Simulation summary

With PBE+D3, we obtain for GaSbSe<sub>2</sub>Te [Cm, monoclinic] (+1% biaxial strain parallel to (100)) (remark: doubtful) a near-Fermi-level density of states (DOS, window half-width ≈ 0.2 eV) of 0.165 states/eV per atom.